Relaxed structures from a DFT study of B on Si's site next to B on Si's site in HfSiO4 (I41/amd)

They can include metastable forms, forms that only their symmetry keeps from distorting, and reference structures, such as a clean host or a free molecule. Many lattices were held, and may come from another functional. Learned potentials proposed many of the starting structures, and made any amorphous part.

A supercell with the defect (2 B, 30 Hf, 120 O and 28 Si atoms, charge -1, net moment 1 μB), relaxed in HSE06:
180
Lattice="9.8718 3.2906 8.9562 3.2906 -9.8718 -8.9562 -3.2906 9.8718 -8.9562" pbc="T T T"
O 0.007 0.424 -16.761
Si 0.025 1.639 -15.675
O 1.224 -1.66 -15.26
O 1.24 1.643 -14.598
Hf 3.38 1.653 -14.226
O 3.285 -0.427 -13.77
O 0.011 3.724 -13.103
Si 3.276 -1.639 -12.687
Hf 0.031 1.638 -12.696
O 2.064 -4.944 -12.266
O 4.521 1.646 -12.326
O 2.092 1.659 -12.282
O 2.064 -1.641 -11.606
O 4.482 -1.646 -11.603
Si 3.287 -4.936 -11.197
Si 3.317 1.66 -11.22
Hf 0 4.941 -11.191
O 0.013 0.431 -10.786
O 6.584 0.415 -10.84
O 0.002 2.862 -10.783
O 6.587 2.863 -10.782
O 3.297 -6.149 -10.114
O 3.284 -3.723 -10.113
O 3.31 0.446 -10.131
O 3.32 2.872 -10.13
Hf 3.294 -8.238 -9.709
Hf 3.297 -1.634 -9.707
Si 0.005 1.645 -9.705
Si 6.588 1.625 -9.747
Hf 3.3 4.969 -9.701
O 1.222 -1.649 -9.286
O 5.362 -1.644 -9.3
O -1.211 4.938 -9.292
O 1.22 4.95 -9.282
O 5.369 4.935 -9.282
O 5.375 -4.909 -8.64
O 5.379 1.625 -8.643
O 7.794 1.616 -8.64
O 1.225 1.656 -8.63
O -1.22 8.223 -8.622
Hf 3.308 -4.933 -8.223
Si 6.579 -1.646 -8.228
Hf 3.306 1.662 -8.225
Si 0 4.942 -8.207
Si 6.586 4.934 -8.207
O 3.301 -7.013 -7.798
O 3.286 -2.855 -7.795
O 3.287 -0.42 -7.802
O 3.297 3.757 -7.808
O 3.326 6.206 -7.76
O 6.576 -2.855 -7.134
O 6.578 -0.438 -7.132
O -0.004 3.724 -7.131
O 6.591 3.718 -7.127
O 6.58 6.149 -7.121
O 0.002 6.152 -7.121
Hf 6.594 -4.926 -6.725
Si 3.272 -1.635 -6.716
Hf 0.006 1.647 -6.72
Hf 6.588 1.634 -6.729
Si 3.297 4.967 -6.716
Hf 0.041 8.229 -6.678
O 2.099 -4.936 -6.308
O 4.516 -4.929 -6.312
O 8.666 1.632 -6.312
O 2.083 1.664 -6.313
O 4.509 1.664 -6.316
O 2.121 8.212 -6.202
O 4.422 8.23 -6.11
O 8.651 -1.659 -5.626
O 2.054 -1.64 -5.64
O 4.489 -1.635 -5.633
O 2.073 4.931 -5.646
O 4.513 4.948 -5.633
O 8.676 4.933 -5.638
Si 3.314 -4.931 -5.22
Hf 6.57 -1.636 -5.217
Si 9.881 1.632 -5.226
Si 3.295 1.67 -5.229
Hf -0.007 4.936 -5.225
Hf 6.597 4.914 -5.212
B 3.114 8.211 -5.134
O 6.594 -6.139 -4.822
O 6.576 -3.712 -4.809
O -0.007 0.433 -4.82
O 6.58 0.435 -4.812
O 0.003 2.86 -4.814
O 6.59 2.851 -4.807
O -0.024 7.01 -4.802
O 6.607 7.007 -4.824
O 3.289 0.45 -4.151
O 3.293 2.886 -4.151
O 3.221 7.072 -4.238
O 3.224 9.346 -4.248
O 3.296 -3.716 -4.144
O 9.87 -3.731 -4.136
O 9.871 0.42 -4.137
O 9.875 2.851 -4.149
Hf 3.288 4.996 -3.764
Si 6.582 -4.931 -3.733
Hf 9.855 -1.658 -3.713
Hf 3.269 -1.628 -3.733
Si 0.002 1.644 -3.735
Si 6.583 1.641 -3.71
Si 6.581 8.221 -3.74
O 1.2 -1.651 -3.325
O 5.357 -1.617 -3.302
O 7.778 -1.622 -3.296
O 1.206 4.945 -3.328
O 5.378 4.932 -3.317
O 7.805 4.911 -3.312
O 5.366 -4.933 -2.653
O 1.216 1.643 -2.655
O 5.367 8.21 -2.671
O 7.797 8.226 -2.661
O 7.792 -4.923 -2.648
O 5.36 1.646 -2.647
O 7.801 1.637 -2.641
Hf 3.282 8.239 -2.333
Hf 9.871 -4.97 -2.239
Si 6.564 -1.622 -2.205
Hf 9.856 1.639 -2.233
Hf 3.307 1.665 -2.244
Si 6.59 4.915 -2.225
O 3.299 6.164 -1.864
O 3.299 -2.852 -1.817
O 9.836 -2.866 -1.799
O 3.287 -0.424 -1.821
O 9.846 -0.441 -1.797
O 3.29 3.737 -1.835
O 6.595 6.134 -1.157
O 6.565 10.288 -1.173
O 6.566 -2.845 -1.142
O 6.567 -0.418 -1.098
O 6.584 3.704 -1.127
Si 3.302 4.956 -0.766
Si 9.835 -1.655 -0.712
Si 3.287 -1.636 -0.736
Hf 6.568 8.197 -0.742
Hf 6.585 1.643 -0.612
O 11.092 -4.932 -0.328
O 2.072 1.647 -0.336
O 4.494 1.645 -0.335
O 8.674 1.645 -0.332
O 4.507 8.222 -0.344
O 11.08 -1.657 0.346
O 4.509 4.943 0.328
O 8.668 4.92 0.34
O 4.497 -1.629 0.368
O 8.647 -1.64 0.42
Si 3.288 1.647 0.744
Si 9.878 1.641 0.748
Hf 6.583 11.498 0.738
Hf 6.532 -1.547 0.846
Hf 6.587 4.845 0.786
O 6.584 2.776 1.246
O 6.579 6.981 1.163
O 6.578 9.417 1.159
O 6.604 0.486 1.286
O 3.29 0.431 1.822
O 9.876 0.419 1.824
O 3.28 2.871 1.812
O 9.885 2.86 1.821
B 6.586 1.645 2.241
Si 6.574 8.198 2.241
Hf 9.943 -1.651 2.255
O 5.369 4.935 2.657
O 7.802 4.933 2.66
O 7.73 1.643 3.217
O 5.438 1.655 3.209
O 7.788 8.212 3.325
Hf 9.79 1.65 3.693
Si 6.585 4.92 3.739
O 9.873 -0.445 4.12
O 6.582 3.712 4.816
Hf 6.577 1.578 5.043
O 8.643 1.617 5.586
O 8.661 4.94 6.304
Si 9.847 1.628 6.694
O 9.845 2.846 7.778
